Computed values

AsCa4H4P3Zn4 (Cm) / LDA (remark: doubtful: it includes the strain energy of another functional's geometry) / ΔH_mix relative to CaZnPH (P63mc) and CaZnAsH (P63mc) 1.970 meV per atom
As3Ca4H4PZn4 (Cm) / PBEsol / ΔH_mix relative to CaZnPH (P63mc) and CaZnAsH (P63mc) 1.759 meV per atom